DFT results

Within r2SCAN+rVV10, a single Co adatom on clean Si(100)-p(2×2) with buckled dimers (remark: this method missed its lab check on barriers; the search for paths was incomplete; the adatom is metastable, as it's lower once it enters or rearranges the surface; it may sink or react before it hops; it lies within the top layers, so is no ordinary adatom; probably depends on the cell's size; assumes that the spin changes freely along the path) is found to have a hopping diffusion barrier in the second easiest direction of 0.748 eV.